| Compound | Symmetry | Case | Theory | Remark | Result |
|---|---|---|---|---|---|
| cubic LiAg2Si | No. 225 | - | PET-OMAD-S (machine-learned potential) | - | V/N 14.7 Å³ per atom |
| rock-salt HfC | Fm-3m | - | GGA-PBE | - | V/N 12.6 Å³ per atom |
| trigonal Ti2VCN2 | No. 156 | - | GGA-PBEsol | - | V/N 9.1 Å³ per atom |
| zinc-blende SiGe | - | ε_biax = -1% in the (001) plane | GGA-PBEsol | - | ν_H 0.224; polycrystalline longitudinal sound velocity 6.392 km s⁻¹; isotropic aggregate V_S 3.810 km s⁻¹; Θ_D (elastic) 455.4 K |
| tetragonal Zn2STe | No. 115 | ε_biax = +1.5% in the (001) plane | MACE-MPA-0 (machine-learned potential) | - | E(ε) − E(0) 2.202 meV per atom; half-trace of the in-plane stress tensor (compression negative) 0.932 GPa |
| antifluorite potassium selenide | - | - | GW (G₀W₀@PBEsol) | - | calculated smallest direct gap 3.906 eV |
| half-Heusler ScNiSb | No. 216 | ε_biax = +1% in the (111) plane | rSCAN | - | E(ε) − E(0) 2.583 meV per atom; half-trace of the in-plane stress tensor (compression negative) 2.231 GPa |
| CrB-type NbB | Cmcm | +1% uniaxial strain along [010], other dimensions held | GGA-PBEsol | without LO-TO splitting | highest phonon wavenumber at q = 0 (without LO–TO splitting) 623 1/cm |